Q: What does vdW-DF-cx give for Fe substituting for W (Fe_W) in WVS₄ (space group P6̄m2) (1/4 substitution) (remark: doubtful: it includes the strain energy of another functional's geometry)?
A: The substitution energy is 2.48 eV.